According to r²SCAN+D3(BJ), a bromine atom occupying an oxygen lattice site (Br_O) (3-fold site) in orthorhombic CuGeO3 (on 1 of 18 sublattice sites) (remark: not the ground state) has a net spin moment of the cell of 5 μB and a largest spin moment on one atom of 0.710 μB.

At the HSE06 level, Cu substituting for Ag (site 2 of 2) in KAgCdSe2 in P-1 (1 in 6) shows a calculated widest gap near the Fermi level of 2.504 eV and a calculated gap between filled and empty levels of 2.504 eV.

According to GGA-PBEsol, a neutral Ga interstitial in In2GaAl4As7 in R3m (42-atom cell, from the pure elements) (remark: doubtful: it relaxed to a cell whose proportions differ from the given one's by over 8%) has a defect formation energy of 2.3 eV.

At the HSE06 level, a titanium atom occupying a calcium lattice site (Ti_Ca) (next to 12 Al and 4 Ca) in Al8YCa3 in P3m1 (on 1 of 9 sublattice sites) shows a substitution energy of 0.8 eV.

According to rVV10, a sheet of LuScS2Br2 in Pmm2 (2 layers) (remark: doubtful) has a mean electron mass of 1.30 m_e.

According to r²SCAN, a neutral gold vacancy defect (Vac_Au) in Cu2AuRh in P4/mmm (periodic cell with 32 atoms) has a density of states within about 0.4 eV of the Fermi level of 0.950 states/eV per atom.

At the HSE06 level, a (110)-oriented NiPd3PtFe5 surface in P4mm (thickness t = 7.5 Å) shows a density of states within about 0.2 eV of the Fermi level of 0.316 states/eV per atom, a spin polarisation near the Fermi level of -14.30 % and a largest spin moment on one atom of 3.584 μB.

According to rVV10, a vanadium atom occupying a molybdenum lattice site (next to 6 S) in ReMo3S6Se2 in Imm2 (on 1 of 6 sublattice sites) has a density of states within about 0.4 eV of the Fermi level of 0.318 states/eV per atom.

According to r²SCAN, Ag6P2TeS7 in Pm has a mean distance from S to its nearest neighbour of 2.062 Å and a mean distance from Te to its nearest neighbour of 2.458 Å.

At the MACE-MPA-0 (machine-learned potential) level, CoAg2Al2 in R3m shows a shear modulus (Hill average) of 33.16 GPa, a Young's modulus (Hill average) of 88.92 GPa, an elastic constant C11 of 144.4 GPa, an elastic constant C12 of 79.50 GPa, an elastic constant C13 of 57.59 GPa and an elastic constant C33 of 160.0 GPa.

At the optB88-vdW level, a neutral Se vacancy (site 1 of 2) in Pd3Se4 in R-3m (28-atom cell) shows a density of states within about 0.4 eV of the Fermi level of 0.494 states/eV per atom.

At the HSE06 level, D88 Ti5Si3 shows a density of states within about 0.4 eV of the Fermi level of 0.419 states/eV per atom.